crystal  space group  method  result
NaZnHf2F11  C2/m  r2SCAN shifted to the HSE06 gap  index of refraction along c at a wavelength of 589 nm 1.46; refractive index n_b at 589 nm 1.47; n(589 nm) for E ⊥ bc 1.48
Ga(HF₂)F₂  C2/c, monoclinic  r2SCAN+rVV10  calculated energy band gap 6.60 eV
Ti6GaSb  Pm-3  r²SCAN  size of the Ga NMR quadrupolar coupling C_Q 0.862 MHz; highest Ga NQR frequency 0.432 MHz; electric field gradient V_zz at Sb -0.32 ×10²¹ V/m²; asymmetry parameter of the electric field gradient at Sb 0.03; size of the Sb NMR quadrupolar coupling C_Q 4.15 MHz; highest Sb NQR frequency 1.24 MHz
HfNb2Mo  P4/mmm  r²SCAN  L* value 81; a* 2; color parameter b* 2; CIE 1976 a,b chroma 3
C₂₂H₃₄Al₂N₂  P1̄, triclinic  r2SCAN+rVV10  m_e* 5.50 m₀
Sr4YTi3O12  Im-3m  r²SCAN  shortest Ti–O bond length 1.87 angstrom; shortest Y–O bond length 2.15 angstrom; shortest Sr–O bond length 2.84 angstrom
YCuW₂O₈  P1̄, triclinic  r²SCAN  cohesive energy including spin-orbit coupling 6.27 eV per atom
BaOs₂O₈  C2/m, monoclinic  r2SCAN+rVV10  E_form -1.48 eV per atom
PdS2O5  Cmcm  HSE  calculated energy band gap 2.50 eV
B2 calcium telluride  -  r2SCAN+rVV10  electron DOS mass m_de 0.90 m₀; N_c at 300 K 2.1e+19 cm^-3; ΔE to next CB 2.35 eV; m_h 0.25 m₀; valence-band density-of-states effective mass 0.66 m₀; N_V (300 K) 1.3e+19 cm^-3
KLiNpBr₅  C2/c, monoclinic  r2SCAN+rVV10  magnetic moment at the Np site 3.76 Bohr magnetons
CsNa2TiCl6  P1  r2SCAN+U+rVV10 shifted to the HSE06 gap  refractive index in the long-wavelength limit 1.70; high-frequency dielectric constant ε_∞ 2.88; index of refraction n for 589 nm light 1.73; birefringence in the long-wavelength limit 0.017; Δn at 589 nm 0.021; reciprocal dispersive power 29
RhIrGa₂  P4/mmm, tetragonal  r²SCAN  Drude plasma energy ħΩ_p 5.01 eV; r.m.s. Fermi speed 6.22 ×10⁵ m/s; ρ_0λ product 15.4 ×10⁻¹⁶ Ω m²; lowest plasma frequency ω_p 4.86 eV; maximum plasma energy ħω_p 5.09 eV; ρλ product along the best axis 15.0 ×10⁻¹⁶ Ω m²
K₂PdSe₂  Immm, orthorhombic  r2SCAN+rVV10  atomic volume 26.4 A^3/atom
lithium periodate  P2₁/c, monoclinic  r²SCAN  elastic stiffness C11 48.6 GPa; elastic stiffness C12 16.1 GPa; elastic stiffness C13 21.4 GPa; elastic stiffness C22 56.7 GPa; elastic stiffness C23 18.1 GPa; elastic stiffness C33 50.8 GPa
Rb7RhO6  Ibam  r²SCAN  average Rb Bader charge 0.81 e; average Rh Bader charge 1.37 e; average O Bader charge -1.17 e